zirconium tungsten molybdenum nitride Zr$_{2}$WMo$_{3}$N$_{6}$ (space group No. 149)
functional: PBEsol
lowest zone-center optical phonon frequency (negative if imaginary): 132.2 1/cm